With HSE, we obtain for NiCoFeO4 [Imma, #74] an electronic band gap at the HSE06 level of 1.43 eV.

Calculations on AgMn2Se3 [Cc] with HSE yield an electronic band gap at the HSE06 level of 0.00 eV.